Simulation summary

Within DFT (r2SCAN), sodium on the zinc sublattice at a threading edge dislocation with b = 1/3⟨11-20⟩ in OZn (P6_3mc, #186) (Burgers vector 1/3⟨11-20⟩, line along [0001], glide plane (1-100), core structure: 8 ring, one defect per 10.4 Å of line) is found to have a distance between sodium and its closest atom in the bulk, charge -1 of 2.19 angstrom and a q_Löwdin(Na), bulk, defect charge -1 of 0.68 e. Within DFT (r2SCAN), Na on Zn's site at the Zn core of the 30° Shockley partial in ZnSe (F-43m) (Burgers vector 1/6⟨112⟩, line along ⟨110⟩, glide plane (111), core structure: glide set, unreconstructed, one defect per 16.0 Å of line) is found to have a d_NN(Na) at the dislocation core, q = -1 of 2.68 angstrom, a Löwdin atomic charge of Na at the dislocation core (defect charge state -1) of 0.62 e, a core-centre distance of the minimum-energy site, charge -1 of 0.3 angstrom and an excess Voronoi cell volume in the defect-free core at its preferred segregation site (charge state -1) of 14.5 %.